| Formula | Case | Theory | Remark | Result |
|---|---|---|---|---|
| monoclinic hafnium dioxide | O monovacancy complexed with a W-on-Hf substitution (VO–WHf), O site, CN = 4 (Hf), d_avg = 2.20 Å, M = 2 μB (q = 0), 3 μB (q = -1), metastable at q = -1 | HISS | such barriers missed their lab check, and real ones can be far lower | classical barrier for electron capture at charge state 0 (configuration-coordinate diagram) 0.01 eV; Marcus barrier for electron capture in charge state 0 0.01 eV |
| beta-gallia | Se-on-O substitution (SeO), O site with Ga coordination number 3 and average bond distance 1.91 Å, supercell moment 1 μB for charge +3, 0 μB for charge +2 | HISS | one charge is never the lowest (negative U); the host also self-traps holes; such barriers missed their lab check, and real ones can be far lower | hole capture barrier E_b (classical, CCD, initial charge state q = +2) 0.00 eV; Marcus activation energy for hole capture by the defect in charge state +2 0.00 eV |